Simulation summary

amorphous multicomponent oxide with In, Ga and Zn cations in a mole ratio of 3:1:2, O atom (bonded to 2 In and 1 Zn at 1.89 to 2.17 Å), defect-free, quenched sample 2 / r2SCAN (remark: such values missed their lab check; a learned potential made the glass) / NQCC C_Q for ¹⁷O 4.86 MHz / asymmetry ηQ of the quadrupole coupling tensor 0.71
amorphous multicomponent oxide with In, Ga and Zn cations in a mole ratio of 1:2:1, Ga atom (bonded to 5 O at 1.89 to 2.03 Å), defect-free, quenched sample 2 / r2SCAN (remark: such values missed their lab check; a learned potential made the glass) / ⁷¹Ga quadrupolar coupling constant C_Q -18.5 MHz / asymmetry ηQ of the quadrupole coupling tensor 0.71
ScF3 (100) facet at its site of sixfold coordination, reaction Sc(acac)2* + F* + Sn(acac)2(g) → Sc(acac)3* + SnF(acac)(g) at a top Sc atom (originally bonded to 6 F), 1.62 nm² cell / ωB97M-V//r2SCAN+rVV10 (remark: not checked against measurements; a state may be metastable; crowded by its periodic images) / reaction energy for uptake of the ligand 0.82 eV
amorphous SiO2 with a monoclinic HfO2(001) overlayer, model's only Hf atom bonded to five O in the monoclinic HfO2 in a stack / PBEsol on HSE06 geometries (remark: atoms' shifts narrowly missed their lab check; one small model of the interface; the frozen core made Hf's shifts 21% too large in test molecules) / initial-state Hf 4f binding-energy shift (relative to the mean line inside the monoclinic HfO2) -0.17 eV
SiH2I on Si-terminated tetragonal MoSi2(112) with 16.9 preadsorbed Si atoms/nm², 1.24 nm² cell / rev-vdW-DF2 (remark: the surface itself rearranges; the layer rearranges into a lower form than its reference; the layer has a lower arrangement that the search missed) / adsorbate net charge from Bader charge analysis -0.10 e / adsorption-induced work function change -0.20 eV / ω_max of the adsorbate (harmonic) 2152 cm^-1
an extra Ta atom in amorphous TaC, relaxed from the largest voids, mean over sites / r2SCAN (remark: this method missed its lab check; a learned potential made the glass; the glass settled further at some sites; some hops don't start from their lowest state; single hops understate the barrier to diffusion) / single-hop diffusion barrier, easiest hop 1.71 eV / dissolution energy at the saddle point of the lowest-barrier hop, relative to bulk Ta 0.88 eV
Si(110):H with one H on every top-layer Si atom, plus 4.8 adsorbed H per nm², removal of one surface atom as SiH2(g), 1.25 nm² cell / HSE06//r2SCAN+rVV10 (remark: not checked against measurements; a rebuilt layer, which a real surface needn't reach; an upper bound) / energy of removal at the most favourable site found, using surface ligands where any are needed 2.52 eV
aqueous [MoO2(C2HO4)2(H2O)2], octahedral, singlet, ligand bound by 2 carboxyl O, protonated at carboxyl O ×2; ligand, in any protonation state: oxalate / ωB97M-V/SMD//B3LYP-D4 with 12 explicit outer waters (remark: a species often fell apart among outer waters) / intrinsic atomic orbital charge summed over the explicit outer waters 0.39 e
GaSb, carbon atom occupying an antimony lattice site, charge -1, no free-carrier scattering, 1e20 defects/cm³ / r2SCAN + T-matrix and Boltzmann transport (remark: this method missed its lab check on dopants that give free carriers; the defect's scattering is probably a little low) / lattice thermal conductivity (T = 300 K, boundary mean free path Λb = 20 nm) 3.29 W/mK / lattice thermal conductivity (T = 300 K, boundary mean free path Λb = 100 nm) 6.62 W/mK / lattice thermal conductivity (T = 300 K, boundary mean free path Λb = 1000 nm) 13.5 W/mK
SiC in F-43m, cleavage on the (110) plane, cut between atomic planes 1.54 Å apart, with Si and C outermost on both sides / r2SCAN / unrelaxed E_sep (opening δ = 0.15 Å) 0.258 J m⁻² / unrelaxed E_sep (opening δ = 0.3 Å) 0.873 J m⁻² / unrelaxed E_sep (opening δ = 0.45 Å) 1.668 J m⁻² / unrelaxed E_sep (opening δ = 0.6 Å) 2.529 J m⁻² / unrelaxed E_sep (opening δ = 0.8 Å) 3.660 J m⁻² / unrelaxed E_sep (opening δ = 1.05 Å) 4.919 J m⁻²
CNH adsorbed on Al-terminated Al3Ta(110) / rev-vdW-DF2 (remark: this method missed its lab check) / formation energy relative to CH4(g), NH3(g) and H2(g) 2.30 eV
hydroxyl-terminated α-Al2O3(0001) (15.3 μ-OH/nm²), band of the antisymmetric deformation of CH3 bonded to N (mixed with the antisymmetric deformation of CH3 bonded to Si; 4 modes per cell) at the reacting site after the step O-H* + SiMe2(NMe2)2 → O-SiMe2(NMe2)* + HNMe2, 1.4 nm² cell / r2SCAN+rVV10 (remark: the product may have lower forms) / fraction of the band's vibrational character from the assigned motion 71 %
amorphous Ga-Zn-O with Ga:Zn = 2:1, Ga atom (neighbours O at 1.91, 1.91, 1.95, 1.98 and 2.04 Å; H at 1.91 Å; nearest metal Ga at 2.79 Å; 1.91 Å from the defect) at interstitial H (charge 0; as H on metal; nearest metals Zn at 1.7 Å, Ga at 1.9 Å, Ga at 2.6 Å, Zn at 2.8 Å and Ga at 3.4 Å) / HSE06 on r2SCAN geometries (remark: a learned potential made the glass; the structure isn't a minimum in HSE06; this form is never the stable one in HSE06) / s-projected atomic spin population (PAW sphere) -0.008 electrons / p component of the local spin magnetization in the PAW sphere 0.001 electrons / d-projected spin population within the atomic PAW sphere 0.019 electrons
the gas-phase dissociative ionization e⁻ + GeH(NH2)3 → GeH(NH2)2⁺ + NH2 + 2 e⁻ / CCSD(T)//ωB97X-D3(BJ) (remark: not checked against measurements) / Eth (thermochemical, 0 K) 10.02 eV
gas-phase dissociation Rh(EtCp)(cod)⁻ → Rh(EtCp)⁻ + cod, cod: 1,5-cyclooctadiene / ωB97M-V//ωB97X-D3(BJ) (remark: not checked against measurements; the ion is at best metastable) / dissociation energy D_0 2.67 eV
gaseous SiCl3(NMe2)⁻, doublet, anion of: trichloro(dimethylamino)silane / ωB97X-D3(BJ) / zero-point energy EZP 2.366 eV
GaP, gallium interstitial, charge +2, spin 1/2, about Td symmetry, nucleus: Ga with 4 P at 2.41 Å and 6 Ga at 2.87 Å, part of the defect and with the most spin / PBEsol on HSE06 geometries (remark: the isotropic part lacks core polarization) / isotropic hyperfine parameter a(⁶⁹Ga) 3710 MHz / b(⁶⁹Ga) (axial hf term, A∥ = a + 2b) 0.00 MHz
initial complex of Ga(CH3)3 with AlI3 on the gas-phase ligand-exchange pathway to Ga(CH3)2I + Al(CH3)I2, singlet / PBE0-D3(BJ)//ωB97X-D3(BJ) (remark: not checked against measurements) / H − H(separated reactants) at 298 K -46.0 kJ/mol
AlN, interstitial oxygen, charge -2, C3v symmetry, atom: the defect's O, with 3 Al as neighbours / r2SCAN / maximum eigenvalue of the atom's 3×3 on-site Hessian block (all other atoms frozen) 27.4 eV/Å² / middle eigenvalue of the on-site force-constant matrix with all other atoms held fixed 26.7 eV/Å² / smallest eigenvalue of the on-site force-constant matrix with all other atoms held fixed 15.8 eV/Å²
gaseous Mo(cod)(CO), name: carbonyl(1,5-cyclooctadiene)molybdenum / binary-encounter-Bethe (BEB) theory on Hartree-Fock orbitals with an ωB97M-V threshold (remark: not checked against measurements; Hartree-Fock's electronic state may differ from DFT's) / kiz (Maxwellian, Te = 2 eV) 2.3e-15 m³/s / kiz (Maxwellian, Te = 3 eV) 1.1e-14 m³/s / kiz (Maxwellian, Te = 5 eV) 5.2e-14 m³/s / kiz (Maxwellian, Te = 10 eV) 2.2e-13 m³/s
BN in F-43m, Ta on B's site / HSE06 / d_min(Ta–N), q = +2 1.84 Å / off-center displacement of Ta (charge state +2) 0.03 Å / d_min(Ta–N), q = +1 1.87 Å / off-center displacement of Ta (charge state +1) 0.03 Å / d_min(Ta–N), q = 0 1.90 Å / off-center displacement of Ta (charge state 0) 0.02 Å
Lu2Ni12As7 in P-6, r2SCAN structure / LAK / ballistic conductance per unit area across the (0001) plane 0.414 ×10¹⁵ S/m² / ballistic conductance per unit area across the (10-10) plane 0.175 ×10¹⁵ S/m² / ballistic conductance per unit area across the (11-20) plane 0.177 ×10¹⁵ S/m² / ballistic conductance per unit area across the (10-11) plane 0.387 ×10¹⁵ S/m²
surface reaction IrH* → Ir* + H* on the Al/Ir-terminated IrAl(110) surface / rev-vdW-DF2 / TS Ir···H distance (bond cleavage) 2.09 Å / transition-state imaginary-mode wavenumber with immobile slab atoms, sign dropped 309 cm^-1 / net Bader charge of the adsorbate at the transition state -1.16 e / zero-point energy correction to the forward activation energy -0.05 eV
gas-phase dissociation SnMeF2⁺ → SnMeF + F⁺ / ωB97M-V//ωB97X-D3(BJ) (remark: not checked against measurements) / dissociation energy D_0 12.64 eV
initially bare Pd(111), after adsorbing 1.3 H per nm², removal of one surface atom as Pd(g), 0.79 nm² cell / r2SCAN+rVV10 (remark: not checked against measurements; an upper bound; its electronic state is in doubt; r2SCAN+rVV10's magnetism here may be an artefact) / energy of removal at the most favourable site found, using surface ligands where any are needed 5.56 eV
Zr at the coincidence interface of Cu(111) with two sheets of graphene, one solute atom per 0.66 nm², matched at 12:13 surface cells, rotated by 16.1°, graphene strained by -1.5% and -1.5% / rev-vdW-DF2 (remark: the same calculation in r2SCAN missed its lab check; an idealized interface, with no sites tried inside the graphene) / segregation-induced change in the ideal work of separation per solute atom left on the graphene side (Rice-Wang, negative = embrittling) 4.88 eV
product complex of the gas-phase reaction WF6 + Si(OH)(CH3)(OSiH3)2 → W(OSi(CH3)(OSiH3)2)F5 + HF, singlet; second reactant: a molecular model of a silanol beside a methyl; surface modeled: a low-k organosilicate / PW6B95-D3(BJ)//ωB97X-D3(BJ) (remark: not checked against measurements) / H − H(separated reactants) at 298 K -57.2 kJ/mol
reaction Si2H6* → SiH3SiH2* + H* on Si-terminated CoSi2(111) precovered with 6.3 CH2CHCH2 per nm², 1.12 nm² cell / harmonic transition-state theory on optB88-vdW//rev-vdW-DF2 (remark: the same calculation in rev-vdW-DF2 missed its lab check on clean surfaces' barriers; the surface itself rearranges; the search may have missed a lower arrangement of the layer; the barrier may be too low, as DFT didn't follow the whole path; a lower path may have been missed) / log₁₀ of the forward rate constant kf (s⁻¹) at 200 °C -10.6 / log₁₀ of the forward rate constant kf (s⁻¹) at 300 °C -6.8 / log₁₀ of the forward rate constant kf (s⁻¹) at 400 °C -4.2 / log10(reaction probability per collision from the gas) at 300 °C, site blocking by the layer ignored -17.4
polar orthorhombic (Pca21) Hf0.5Zr0.5O2 with La on 6.25% of the cation sites and compensating vacancies on 1.56% of the O sites, (001) film at +1% biaxial strain, one quasi-random Hf15Zr15La2O63 cell, uniform polarization reversal with oxygen crossing the cation planes, through Pbcm / HSE06 on r2SCAN+rVV10 geometries / calculated VBM–CBM gap (at the transition state) 4.96 eV
amorphous multicomponent oxide with In, Ga and Zn cations in a mole ratio of 2:2:1, O atom (bonded to 2 In and 1 Zn; 2.87 Å from the defect) at interstitial H (charge -1; as H on metal; nearest metals Ga at 1.6 Å, In at 2.7 Å, Zn at 2.8 Å, In at 3.1 Å and Ga at 3.5 Å) / HSE06 on r2SCAN geometries (remark: such values missed their lab check; a learned potential made the glass; usually not the lowest form at this charge; includes a lasting rearrangement of the glass) / NQCC C_Q for ¹⁷O 5.92 MHz
interstitial H in amorphous Ga2O3, mean over sites / HSE06 (relaxed in HSE06) (remark: a learned potential made the glass; not checked against measurements) / lowest single-hop barrier for proton transfer to another O, charge +1 0.68 eV / minimum one-step migration barrier of H from a metal cation to a lattice oxygen, giving OH, in the -1 charge state 1.39 eV
OSG (SiCOH) with a Si-CH2-Si to Si-O-Si ratio of 1:3 (Si32C16O48H32 cell), one HF molecule, at one cell's lowest site, centred 2.44 Å from the nearest atom of the undisturbed glass, closest contact H to O 1.61 Å / rev-vdW-DF2 on r2SCAN+rVV10 geometries (remark: not checked against measurements; the glass is a bond-switching model) / incorporation energy relative to the isolated gas species (negative if bound) -0.59 eV